{"compound": "amorphous InGaZnO₄ quenched at 270 K/ps", "system": "Zn atom (bonded to 5 O at 1.97 to 2.10 Å), defect-free, quenched sample 4", "method": "LAK on r²SCAN geometries", "remark": "such values missed their lab check; a learned potential made the glass", "quadrupole coupling C_Q of ⁶⁷Zn [MHz]": -7.0}